CaZn₂GaSi [I4̄m2, tetragonal], gallium-site cadmium (Cd(Ga)), on 1 of 5 sublattice sites / AM05 / density of states within about 0.4 eV of the Fermi energy 0.274 states/eV per atom
Ga₂AlN₂P [P6₃mc, hexagonal], gallium-site mercury (Hg(Ga)) (3-fold site), 6.25% Hg substitution / LDA / density of states within about 0.4 eV of the Fermi energy 0.059 states/eV per atom
Y₂ZrAs₃ [I4/mmm, tetragonal], (110) surface, 11.3 Å thick layer / r2SCAN+D3(BJ) / density of states within about 0.2 eV of the Fermi energy 0.278 states/eV per atom
Ag₄Zn₂Al [Cmmm, orthorhombic], neutral silver interstitial (Agᵢ), 28-atom host supercell / HISS (remark: doubtful: the cells may differ in a second way, such as a distortion that only some of them made, so their differences needn't come from the stated change) / density of states within about 0.4 eV of the Fermi energy 0.212 states/eV per atom